DFT results

With r²SCAN, we obtain for Sn substituting for Sb (8-fold site) in Cs6AlSb3 (space group P21/m) (1 in 12) a total spin magnetic moment of the cell of 1 Bohr magnetons and a largest on-site spin moment of 0.228 Bohr magnetons.
With LDA, we obtain for Sn substituting for V in Cs2AgVS4 (space group Fddd) (25% Sn) (remark: doubtful) a total spin magnetic moment of the cell of 0.969 Bohr magnetons.
Calculations on the point defect Mg$_\text{Sc}$ (site 2 of 2) in Sc$_2$PbHfO$_6$ (space group R3) (1 in 8) with TM yield a total spin magnetic moment of the cell of 1 Bohr magnetons and a largest on-site spin moment of 0.211 Bohr magnetons.
With r²SCAN+rVV10, we obtain for the point defect Lu$_\text{Ca}$ in scheelite-type CaMoO$_4$ (25% Lu) a total spin magnetic moment of the cell of 1 Bohr magnetons and a largest on-site spin moment of 0.241 Bohr magnetons.
With PBEsol, we obtain for the point defect Bi$_\text{Sn}$ in HfSnO$_4$ (space group Cmmm) (1 in 8) a total spin magnetic moment of the cell of 0.926 Bohr magnetons and a largest on-site spin moment of 0.144 Bohr magnetons.
Calculations on P substituting for O (3-fold site) in Mg2BiAsO6 (space group Cmcm) (4.17% P) with r²SCAN yield a total spin magnetic moment of the cell of 1 Bohr magnetons and a largest on-site spin moment of 0.380 Bohr magnetons.
Calculations on the neutral point defect Pb$_\text{Th}$ in Rb$_2$ThPbS$_4$ (space group P2/m) (32-atom cell) with r²SCAN (remark: doubtful: the moment doesn't fit the electron count, so bands are partly filled on this k-mesh) yield a total spin magnetic moment of the cell of 1.491 Bohr magnetons and a largest on-site spin moment of 0.176 Bohr magnetons.
With MS0, we obtain for the point defect Ga$_\text{Co}$ in Mn$_2$CoAl (space group F$\bar{4}$3m) (1 in 8) (remark: doubtful: the run may have ended in a false, metastable or unconverged electronic or spin state) a total spin magnetic moment of the cell of 67.97 Bohr magnetons and a largest on-site spin moment of 3.733 Bohr magnetons.
Calculations on the point defect Zn$_\text{V}$ in InVO$_4$ (space group Cmcm) (1 in 6) with r²SCAN+rVV10 yield a total spin magnetic moment of the cell of 3 Bohr magnetons and a largest on-site spin moment of 0.887 Bohr magnetons.
Calculations on Mn$_3$Pt$_{12}$Ga (space group P4/mmm) with HSE06 (remark: doubtful) yield a total spin magnetic moment of the cell of 15.56 Bohr magnetons.
With r²SCAN, we obtain for the point defect Sb$_\text{Zn}$ in Zn$_2$Ti$_3$O$_8$ (space group C2/m) (1 in 4) (remark: doubtful: two programs disagree under PBEsol) a total spin magnetic moment of the cell of 1 Bohr magnetons and a largest on-site spin moment of 0.350 Bohr magnetons.
With r²SCAN+D4, we obtain for the point defect Ba$_\text{Cs}$ in CsCl$_2$ (space group I4/mmm) (1 in 10) a total spin magnetic moment of the cell of 1 Bohr magnetons and a largest on-site spin moment of 0.445 Bohr magnetons.
Calculations on the point defect F$_\text{O}$ (site 1 of 2) in CdBi$_2$PbO$_6$ (space group R3) (1 in 24) with HSE06 yield a total spin magnetic moment of the cell of 1 Bohr magnetons and a largest on-site spin moment of 0.174 Bohr magnetons.
With mBEEF, we obtain for the neutral point defect V$_\text{H}$ (2-fold site) in Ba$_2$CdH$_6$ (space group I4/mmm) (36-atom cell) (remark: doubtful) a total spin magnetic moment of the cell of 1 Bohr magnetons.
With r²SCAN, we obtain for Al substituting for Co in CoAu2AgIn (space group P3m1) (1 in 6) (remark: doubtful) a total spin magnetic moment of the cell of 9.62 Bohr magnetons.
Calculations on the neutral point defect V$_\text{As}$ in BaCuAsS$_4$ (space group I$\bar{4}$) (28-atom cell) with LDA (remark: doubtful: the moment doesn't fit the electron count, so bands are partly filled on this k-mesh) yield a total spin magnetic moment of the cell of 0.580 Bohr magnetons and a largest on-site spin moment of 0.120 Bohr magnetons.
Calculations on the neutral point defect V$_\text{Br}$ (3-fold site) in Sc$_2$Br$_2$Cl (space group C2/m) (30-atom cell) with rVV10 yield a total spin magnetic moment of the cell of 1 Bohr magnetons and a largest on-site spin moment of 0.168 Bohr magnetons.
Calculations on the point defect As$_\text{Te}$ (site 1 of 4) in ordered CdS$_{0.1}$Se$_{0.5}$Te$_{0.4}$ (space group P1) (1 in 8) with BEEF-vdW (remark: doubtful: the moment doesn't fit the electron count, so bands are partly filled on this k-mesh) yield a total spin magnetic moment of the cell of 0.557 Bohr magnetons and a largest on-site spin moment of 0.113 Bohr magnetons.
With GAM, we obtain for the neutral point defect V$_\text{As}$ (site 1 of 5) in ordered GaP$_{0.375}$As$_{0.625}$ (space group R3m) (48-atom cell) (remark: doubtful: the moment doesn't fit the electron count, so bands are partly filled on this k-mesh) a total spin magnetic moment of the cell of 0.874 Bohr magnetons and a largest on-site spin moment of 0.104 Bohr magnetons.
With GAM, we obtain for the neutral point defect V$_\text{Ni}$ (site 1 of 2) in ScNi$_2$AsO$_6$ (space group R3) (40-atom cell) a total spin magnetic moment of the cell of 3.999 Bohr magnetons and a largest on-site spin moment of 1.474 Bohr magnetons.
Calculations on the neutral point defect V$_\text{K}$ (site 3 of 3) in ordered Rb$_{0.5}$K$_{1.5}$AgSb (space group Pm) (32-atom cell) with TPSSh (remark: doubtful) yield a total spin magnetic moment of the cell of 1 Bohr magnetons.
With r²SCAN+D3(BJ)-ATM, we obtain for the point defect Tl$_\text{Hg}$ in Ag$_2$HgSnS$_2$Te$_2$ (space group C2) (1 in 4) (remark: doubtful) a total spin magnetic moment of the cell of 0.110 Bohr magnetons and a largest on-site spin moment of 0.018 Bohr magnetons.
Calculations on Sn substituting for Li in ilmenite-type LiNbO3 (space group R-3) (1 in 8) with AM05 yield a total spin magnetic moment of the cell of 0.998 Bohr magnetons and a largest on-site spin moment of 0.469 Bohr magnetons.
Calculations on the point defect K$_\text{Sr}$ in brownmillerite Sr$_2$In$_2$O$_5$ (space group Ima2) (12.5% K) with r²SCAN (remark: doubtful: the moment doesn't fit the electron count, so bands are partly filled on this k-mesh) yield a total spin magnetic moment of the cell of 0.667 Bohr magnetons and a largest on-site spin moment of 0.108 Bohr magnetons.